## low-cristobalite SiO2(101) with 4.9 single silanol groups per square nanometre, reaction O-H* + SiMe3(NHSiMe3) → O-SiMe3* + SiMe3(NH2) (first ligand exchange), 1.63 nm² simulation cell
RPBE//r2SCAN+rVV10 results
remark: r2SCAN+rVV10 missed its lab check on barriers
Ea from the adsorbed state: 0.97 eV
transition state energy with respect to the isolated reactants: 1.23 eV
reverse barrier height with respect to the products in their adsorbed state: 1.35 eV
overall kinetic barrier for reaction and desorption (largest cumulative climb between any state and a later one): 1.23 eV

## H-covered Si(001)-2×1, reaction PH3(g) + H* → PH2* + H2(g) (exchange with a surface group; the two bonds swap partners) at a surface Si atom, 2.36 nm² simulation cell
HSE06-D3(BJ)//r2SCAN+rVV10 results
remark: not checked against measurements
Ea from the adsorbed state: 2.17 eV
transition state energy with respect to the isolated reactants: 1.86 eV
reverse barrier height with respect to the products in their adsorbed state: 2.27 eV
overall kinetic barrier for reaction and desorption (largest cumulative climb between any state and a later one): 2.17 eV